Calculations on SrNi2Ge (No. 194) with r2SCAN meta-GGA (remark: metallic, and in good metals electrons carry most of the heat) yield an electronic heat conductivity λe at 300 K by the Wiedemann–Franz–Lorenz law of 64 W m-1 K-1, a Pugh's ratio B/G of 2.23, a compressional wave velocity of 4.61 km s⁻¹, a S-wave velocity VS of 2.44 km s⁻¹, an average sound velocity of 2.73 km s⁻¹, a Debye temperature of 304 K and a κL,min of 0.74 W m-1 K-1.
With r2SCAN meta-GGA, we obtain for Co3NiSi4 (No. 146) (remark: metallic, and in good metals electrons carry most of the heat) an electronic heat conductivity λe at 300 K by the Wiedemann–Franz–Lorenz law of 26 W m-1 K-1, a Pugh's ratio B/G of 2.00, a compressional wave velocity of 7.65 km s⁻¹, a S-wave velocity VS of 4.19 km s⁻¹, an average sound velocity of 4.67 km s⁻¹, a Debye temperature of 633 K and a κL,min of 1.8 W m-1 K-1.
With r2SCAN meta-GGA, we obtain for D022 TaPd3 (remark: metallic, and in good metals electrons carry most of the heat) an electronic heat conductivity λe at 300 K by the Wiedemann–Franz–Lorenz law of 74 W m-1 K-1, a Pugh's ratio B/G of 2.50, a compressional wave velocity of 5.09 km s⁻¹, a S-wave velocity VS of 2.60 km s⁻¹, an average sound velocity of 2.91 km s⁻¹, a Debye temperature of 350 K and a κL,min of 0.93 W m-1 K-1.
With r2SCAN meta-GGA, we obtain for Rh3CuAl4 (No. 47) (remark: metallic, and in good metals electrons carry most of the heat) an electronic heat conductivity λe at 300 K by the Wiedemann–Franz–Lorenz law of 56 W m-1 K-1, a Pugh's ratio B/G of 2.78, a compressional wave velocity of 6.12 km s⁻¹, a S-wave velocity VS of 3.02 km s⁻¹, an average sound velocity of 3.39 km s⁻¹, a Debye temperature of 427 K and a κL,min of 1.2 W m-1 K-1.
With r2SCAN meta-GGA, we obtain for SrAuGe3 (No. 107) (remark: metallic, and in good metals electrons carry most of the heat) an electronic heat conductivity λe at 300 K by the Wiedemann–Franz–Lorenz law of 31 W m-1 K-1, a Pugh's ratio B/G of 2.54, a compressional wave velocity of 3.81 km s⁻¹, a S-wave velocity VS of 1.94 km s⁻¹, an average sound velocity of 2.17 km s⁻¹, a Debye temperature of 232 K and a κL,min of 0.55 W m-1 K-1.
Calculations on ordered Hf0.25Zr0.75N (No. 221) with r2SCAN meta-GGA (remark: metallic, and in good metals electrons carry most of the heat) yield an electronic heat conductivity λe at 300 K by the Wiedemann–Franz–Lorenz law of 50 W m-1 K-1, a Pugh's ratio B/G of 1.67, a compressional wave velocity of 7.40 km s⁻¹, a S-wave velocity VS of 4.27 km s⁻¹, an average sound velocity of 4.74 km s⁻¹, a Debye temperature of 618 K and a κL,min of 1.7 W m-1 K-1.
Calculations on Ti8C5 (No. 166) with r2SCAN meta-GGA (remark: metallic, and in good metals electrons carry most of the heat) yield an electronic heat conductivity λe at 300 K by the Wiedemann–Franz–Lorenz law of 17 W m-1 K-1, a Pugh's ratio B/G of 1.46, a compressional wave velocity of 8.67 km s⁻¹, a S-wave velocity VS of 5.19 km s⁻¹, an average sound velocity of 5.74 km s⁻¹, a Debye temperature of 739 K and a κL,min of 2.0 W m-1 K-1.
With r2SCAN meta-GGA, we obtain for Ti2AuC (R-3m) (remark: metallic, and in good metals electrons carry most of the heat) an electronic heat conductivity λe at 300 K by the Wiedemann–Franz–Lorenz law of 20 W m-1 K-1, a Pugh's ratio B/G of 2.18, a compressional wave velocity of 5.50 km s⁻¹, a S-wave velocity VS of 2.94 km s⁻¹, an average sound velocity of 3.28 km s⁻¹, a Debye temperature of 406 K and a κL,min of 1.1 W m-1 K-1.